HSE06 on r²SCAN geometries predicts that an O atom (bonded to 3 Ga and 1 Zn at 1.89 to 2.15 Å) in amorphous gallium-zinc oxide (1:1 Ga:Zn) (quenched sample no. 8, free of defects) (remark: such values missed their lab check; a learned potential made the glass) has a ¹⁷O NMR quadrupolar coupling parameter C_Q of -3.12 MHz.

r²SCAN+rVV10 gives the ligand transfer Cl* + Hacnac → acnac* + HCl (acnac = 4-iminopent-2-en-2-olate), which hands acnac to a top Mg atom (originally bonded to 5 Cl) on MgCl2(10-14) (1.56 nm² cell) (remark: the product has a lower form) a zero-point vibrational energy correction to the overall reaction energy, separated reactants to separated products of -0.12 eV.

PBEsol on HSE06 geometries predicts that a pair made of hafnium on the silicon site and fluorine on the oxygen site (Hf_Si–F_O) in quartz (SiO2) [P3221] (charge 0, spin 1/2, about C1 symmetry, nucleus: F with 1 Hf at 1.99 Å and 1 Si at 2.18 Å, part of the defect, 2.18 Å from the atom with the most spin) (remark: this charge is never the stable one) has a Voronoi atomic spin population ρ of 0.133 electrons.

B3LYP-D4/C-PCM predicts that the aqueous cleavage of the Si-N bond of Si(NH2)2-NH in the ring Si(NH2)2NH(SiH2NH)3 (a cluster model of silicon nitride) by OH⁻ (3 further explicit waters, etchant at 1 mol/L, associative path) (remark: this method missed its lab check; ωB97M-V's Si-N barriers are far below those from measured etch rates) has a ΔG(lower → upper point) at T = 25 °C using the barrier-determining pair from ωB97M-V of 86.1 kJ/mol.

RPBE//r²SCAN+rVV10 gives the etch step (*Si)2(*SiH)Si• + FNO(g) → (*Si)2(*SiH)SiF + NO(g) (the dangling bond taking F from FNO) on H-Si(100) surface (2×1, 1 H on each dimer atom) (simulation cell of 1.18 nm²) (remark: r2SCAN+rVV10 missed its lab check on barriers; no saddle was found; other bonds change too; semilocal DFT tends to lower or remove radicals' barriers) an effective barrier (largest energy rise from an earlier to a later state along the pathway, including desorption) of 0.89 eV.

LC-ωPBE-D3(BJ)/SMD//B3LYP-D4 predicts that the aqueous cleavage of the Zn-O bond of Zn(OH)(H2O)2-OIn(OH)2(H2O) (a cluster model of an oxide of In, Ga, Zn or Sn, such as IGZO or ITO) by water (microsolvated by 3 additional waters, hydrolysis in pure water) (remark: this method missed its lab check; the change with temperature is unreliable; the metal has fewer neighbors than in many solids, so may react far more easily than its film; the metal may hold too few waters; ωB97M-V's barriers on metals are below measured ones; forms with a further bridge, which can be much lower, were left out) has a log10 k (Eyring, per bond, k in s⁻¹, 80 °C, pure water) of 6.3 and a log10 k (Eyring, per bond, k in s⁻¹, 160 °C, pure water) of 6.5.

LAK on r²SCAN geometries predicts that an O atom (bonded to 4 In; 3.56 Å from the defect) at an O vacancy (charge +2; the missing O was bonded to 3 In and 1 Ga; nearest metals In at 2.1 Å, In at 2.2 Å, In at 2.6 Å, Ga at 2.6 Å and In at 3.6 Å) in amorphous indium-gallium oxide (3:1 In:Ga) (remark: such values missed their lab check; a learned potential made the glass) has a ¹⁷O NMR quadrupolar coupling parameter C_Q of 2.37 MHz.

r²SCAN+rVV10 gives the ligand transfer F* + SiCl(CH3)3 → Cl* + SiF(CH3)3, which hands Cl to a top Zn atom (originally bonded to 5 F) on ZnF2(110) (surface area of 1.65 nm² per cell) (remark: this method missed its lab check on barriers) a reaction barrier with respect to the adsorbed reactant of 0.93 eV, an ETS relative to the separated reactants of -0.20 eV and an Ea,rev (from the adsorbed products) of 1.03 eV.

PBE0-D3(BJ)//ωB97X-D3(BJ) predicts that the exit-channel complex of the gas-phase silylation Sn(N(CH3)2)4 + SiH4 ⟶ Sn(N(CH3)2)3(SiH3) + HN(CH3)2 (multiplicity = 1) (remark: not checked against measurements) has an enthalpy at 298 K with respect to the infinitely separated reactants of -63.0 kJ/mol.

r²SCAN ΔSCF on r²SCAN+rVV10 geometries predicts that a C atom (bonded to 3 H and C; one of 3 alike) of intact adsorbed AlEt3 on clean anatase TiO2(101) (coverage 0.86 × 10¹⁴ cm⁻²) (remark: not checked against measurements; at best metastable, as a reacted form is lower) has a carbon 1s core-electron binding energy shift (ΔCEBE) relative to the C site bonded to 3 H and one C in gaseous Al(C2H5)3 of -0.86 eV, an initial-state C 1s core-level binding-energy shift (reference: C bonded to 3 H and C in gaseous AlEt3) of 0.50 eV and a carbon 1s shift, final-state (screening) part, relative to C bonded to 3 H and C in gaseous triethylaluminum of -1.36 eV.

HSE06 ΔSCF on r²SCAN+rVV10 geometries gives a Ga atom (in C4H10GaO3; bonded to 2 C, and to 2 O of the surface) of the adsorbed product of the step O-GaEt2* + O3 → O-GaEt(CH2CH2-OOOH)* (earlier: GaEt3 binds at O-H and loses Et as C2H6) on β-phase Ga2O3 (010) facet with a hydroxyl layer of 5.8 terminally bound and 5.8 bridge-bonded OH per nm² (coverage 0.73 × 10¹⁴ cm⁻²) (remark: its lab check passed, but had no case like this; its calibration, in a metal, may not carry over; the product may have lower forms) a Ga 2p3/2 core-level binding energy (CLBE, from the surface's pre-adsorption vacuum level, aligned to one measured peak) of 1122.12 eV.

G0W0 from r²SCAN + r²SCAN relaxation energies predicts that vanadium on the tantalum site in ferroelectric LiTaO3 (remark: less sure for a partly filled d or f shell; the host's gap is unsure; not converged with the cell's size; not checked against measurements) has a (-/0) charge transition level above the VBM of 3.30 eV.

r²SCAN gives magnesium-doped GaP (F-43m) with a dopant concentration of 7.7×10²⁰ atoms/cm³ (3.12% of the gallium replaced) (neutral dopants in a periodic supercell, undoped r2SCAN lattice parameters, without SOC) (remark: the same calculation in HSE06 missed its lab check) a rigid-band optical mass of the undoped host at the same hole density of 0.456 m0 and a bare plasma frequency ωp of the pristine host under rigid-band p-type doping to the same carrier density of 1.53 eV.

HSE predicts that a Si vacancy with N in place of C beside it near the interface of nitrided SiO2 on the polar faces of 4H-SiC (3.2 Å into the 4H-SiC from interface 1, the Si face, (0001), of 4H-SiC against nitrided SiO2) (remark: one site in one model) has a net magnetic moment (spin only) in charge state +1 of 0.00 μB.

DLPNO-CCSD(T)/CBS//B3LYP-D4 plus ωB97M-V/SMD solvation predicts that the reaction of the F⁻ ion with Si(SiH3)3-H (a cluster model of Si) in water that breaks the Si-H bond (with 1 more explicit water and 1 M etchant, adduct-forming associative path) (remark: this method missed its lab check; the change with temperature is unreliable; with so few waters the barrier may be far off) has a log10(k_Eyring/s⁻¹) per bond at 80 °C with 1 mol/L etchant of 0.3.

DD-r²SCAN gives silver on the indium site (Ag_In) in bixbyite In2O3 (most stable configuration of each charge state) (remark: the supercell may bias an open shell's anisotropy; not checked against measurements) a minimum dE_f/dε over defect orientations for biaxial tensile strain in the (001) plane, q = -1, EF at the VBM of -63 meV/%, a maximum dE_f/dε over defect orientations for biaxial tensile strain in the (001) plane, q = -1, EF at the VBM of -24 meV/%, a dE_f/dε for uniaxial stress ∥ [110] (ε > 0 in tension, q = -1, EF = E_VBM, min. over orientations) of -29 meV/% and a max ∂E_form/∂ε for [110] uniaxial stress, tension positive, maximum taken over orientations, charge state q = -1, εF = VBM of 13 meV/%.